Calculated properties

vdW-DF-C09 run on trigonal Ca2SF2 (P-3m1, #164) finished: volume = 17.0 Å³ per atom
r2SCAN+D3(BJ)-ATM run on BaPtO3 (Cmcm) finished: formation energy = -1.64 eV per atom
hybrid DFT (HSE06) run on Ni5AuSn6 (R-3) finished: volume = 17.8 Å³ per atom
DFT (PBEsol) run on Sr2PdAg (P4/mmm) finished: phonon-limited resistivity at 300 K = 14.8 μΩ cm